FeGa (110) surface (space group No. 221), 10.2 Å thick / r2SCAN / work function Φ: 4.7 eV